Computed values

- CdAlInO₄ (Imma): TPSS (remark: doubtful: it includes the strain energy of another functional's geometry) energy of mixing from CdIn2O4 and CdAl2O4 in the Fd-3m structure 33.06 meV/atom